Calculated properties

With RPA@r2SCAN, we obtain for ZrZnAlIn (space group Pmmm, orthorhombic) a mixing energy relative to ZrZnAl₂ and ZrZnIn₂ in the P4/mmm structure of 28.05 meV/atom.
With LDA, we obtain for ordered ZrZnAl₀.₅In₁.₅ (space group Fmmm, orthorhombic) (remark: doubtful: it includes the strain energy of another functional's geometry) a mixing energy relative to ZrZnAl₂ and ZrZnIn₂ in the P4/mmm structure of 17.81 meV/atom.